Calculated properties

At the optB88-vdW level, monoclinic VNb₂C₂ (0 0 1) [C2/m] (film thickness 11.0 Å) (remark: doubtful: it includes the strain energy of another functional's geometry) shows a surface energy of 2.78 J/m2.

According to HSE06, monoclinic RuLa₂Ca (1 0 0) [C2/m] (film thickness 6.3 Å) (remark: doubtful: it includes the strain energy of another functional's geometry) has a surface energy of 0.39 J/m2.

At the MACE-MPA-0 (machine-learned potential) level, tetragonal InLa₄Te₃ (1 0 0) [I4/mmm] (film thickness 12.8 Å) shows a surface energy of 0.46 J/m2.

At the HSE06 level, tetragonal scheelite VBiO₄ (1 0 1) (film thickness 4.7 Å) shows a surface energy of 0.12 J/m2.

At the r²SCAN level, tetragonal ordered CaSe₀.₈Te₀.₂ (0 0 1) [I4/m] (film thickness 9.0 Å) shows a surface energy of 0.41 J/m2.

At the HISS level, the (001) surface of Pt4In [Imma] (13.9 Å film) (remark: doubtful: it includes the strain energy of another functional's geometry) shows a surface energy of 1.66 J/m2.

According to HSE06, tetragonal Rh₂EuGe₂ (1 0 0) [I4/mmm] (film thickness 4.1 Å) (remark: doubtful: it includes the strain energy of another functional's geometry) has a surface energy of 1.44 J/m2.

According to PBEsol, monoclinic CuHf₂Ge₂ (0 1 0) [C2/m] (film thickness 3.8 Å) has a surface energy of 1.92 J/m2.